Calculated properties

According to r2SCAN, the neutral As vacancy in arsenopyrite-type RuAsS (at the As-rich extreme) has an energy of formation of 3.28 eV.
According to r2SCAN, HgMgSe2 [I-42d] has an electronic contribution to the dielectric constant from r2SCAN of 6.49.
At the r2SCAN level, the (21-31) Pd5Ca surface [P6/mmm] shows a surface energy σ of 1.45 J/m^2.
At the r2SCAN+rVV10 level, the (201) Sb2AsSe surface [Cm] shows a surface energy σ of 0.24 J/m^2.
According to r2SCAN+rVV10, cubic Ag2O has a magnetic moment per atom of 0.00 μB/atom.
According to r2SCAN+U, Na2Ni7O14 [P-1] has a volumetric swelling on lithium uptake of -3.9 %, a V_avg for Li intercalation of 3.94 V, an energy above competing phases after full Li insertion of 32 meV/atom, an incorporated Li content x (atoms/f.u.) of 1 and an average binding energy Eb of Li inserted into the lattice voids of 3.94 eV.
According to r2SCAN, Co5Fe2Si [P4/mmm] has a density ρ of 8.14 g/cm³, a signed distance to the hull of all other phases (positive above) of 35 meV/atom, an atomisation energy per atom of 4.93 eV per atom and an electronic DOS g(EF) of 0.69 per eV per atom.
According to r2SCAN, TiCoSi [Pnma] has a volume per atom of 12.9 Å^3/atom.
At the r2SCAN+rVV10 level, C3P4 [P-43m] shows an enthalpy of formation of 0.45 eV per atom.
At the r2SCAN level, ScZrGe4 [Amm2] shows an enthalpy of formation of -0.61 eV per atom.
According to the study of a defect (r2SCAN, along one configuration coordinate), vanadium-site W in Zn6VO16P3 [P1] has a full width at half-maximum (FWHM) of the defect-related PL band at room temperature of 0.66 eV and a HR factor of the defect of 10.8.
At the r2SCAN, against HSE06's band edges level, interstitial Cu in SnGeO4 [Cmmm] shows an energy separation between the deepest defect level and the nearest band edge of 0.65 eV.